First-principles data

formula, system, method, remark, result
a-Si₃N₄ with 4.3 NH₂/nm² and 4.3 NH/nm², "reaction N-H* + Hf(NMe2)4 → N-Hf(NMe2)3* + HNMe2 (Hf(NMe2)4 = tetrakis(dimethylamido)hafnium) at a full inhibitor layer of hexafluoroacetylacetone (enol) (bound by Hhfac + NH2* → C5HO2F6* + NH3; 1.7 per nm²), lateral cell area: 1.16 nm²", r2SCAN+rVV10, not checked against measurements; its edge-sharing tetrahedra may be unusually reactive; one patch of a glass that a learned potential made; the slab has a lower form, "ETS relative to the separated reactants 1.13 eV; energy barrier with respect to the adsorbed state 1.89 eV; transition-state energy difference between the inhibited and uninhibited surfaces (inhibited − uninhibited, each at its best site) 2.04 eV; reaction energy from the separated reactants to the separated products 1.44 eV"
amorphous In-Ga-Zn-O (In:Ga:Zn = 5:1:6), "Zn atom (neighbours O at 1.89, 2.04, 2.15, 2.19 and 2.47 Å; H at 1.78 Å; nearest metal Zn at 2.50 Å; 1.78 Å from the defect) at interstitial H (charge 0; as H on metal; nearest metals Zn at 1.8 Å, Zn at 1.8 Å, Zn at 1.8 Å, In at 2.9 Å and Zn at 3.3 Å)", LAK on r2SCAN geometries, a learned potential made the glass; the structure isn't a minimum in HSE06; this form is never the stable one in HSE06, atomic s spin population ρs in the PAW sphere -0.004 electrons; p-projected spin density integrated over the atomic PAW sphere -0.006 electrons; d-orbital spin population in the atom's PAW sphere 0.063 electrons